Calculated properties

## CH3C(CH3)O adsorbed on the Co (0001) facet
rev-vdW-DF2 results
d_min(C–Co), adsorbate C to surface Co: 2.01 Å
d_min(O–Co), adsorbate O to surface Co: 2.02 Å
adsorbate C–C bond length: 1.51 Å
intra-adsorbate C–O bond length: 1.38 Å

## ring-C6 adsorbed on Al/Co-terminated CoAl(110), ring-C6: a ring of bare carbon atoms
rev-vdW-DF2 results
d_min(C–Co), adsorbate C to surface Co: 1.92 Å
d_min(C–Al), adsorbate C to surface Al: 2.24 Å
longest C-C bond length in the adsorbate: 1.44 Å